Computed values

[WC] K2NaSbS2Se2 (Fmm2) (remark: doubtful: it includes the strain energy of another functional's geometry): mixing enthalpy with respect to Fmm2 Na₃SbS₂Se₂ and Fmm2 K₃SbS₂Se₂ = -1.050 meV atom⁻¹
[DFT-PBEsol] ordered ZnSe₀.₅S₀.₂₅Te₀.₂₅ (I4̄2m) (remark: doubtful): static dielectric constant κ = 11
[r²SCAN+rVV10] Au₃Ni (I4/mmm): volume = 16 Å³/atom
[DFT (r2SCAN)] Al₄GeHfO₁₀ (Amm2), pressurized to 2.5 GPa: volume = 10 Å³/atom
[DFT (r2SCAN)] Bi₂Sc₆PS₃ (C2/m) (remark: without LO-TO splitting): highest phonon wavenumber at q = 0 (without LO–TO splitting) = 308 1/cm
[r²SCAN+SOC] GaRb₃H₆ (Fm3̄m): calculated smallest direct gap = 2.596 eV
[DFT-PBEsol] Ag₂BeGeTe₃Se (P1), at the lattice parameters of BeAg₂SnTe₃Se (remark: without LO-TO splitting): highest phonon wavenumber at q = 0 (without LO–TO splitting) = 426 1/cm
[LAK] Ba₂KO₆At (R3̄): calculated smallest direct gap = 2.346 eV
[PET-OMat-S (machine-learned potential)] MoBaO₄ (I4₁/amd): isotropic shear modulus μ (Hill approximation) = 13.34 GPa, modulus of elasticity (Hill average) = 36.67 GPa, C11 = 84.47 GPa, C12 = 16.45 GPa, C13 = 30.75 GPa, C33 = 125.1 GPa
[mTASK] HgLiCl₃ (C2/m): electron band mass = 0.84 mₑ
[DFT-PBEsol] La₂NaC₃O₉F (P6̄m2) (remark: doubtful: two programs disagree under PBEsol): electron band mass = 2.50 mₑ
[rVV10] InSiS3 (P-31m): lowest zone-center optical phonon frequency (negative if imaginary) = 47.53 1/cm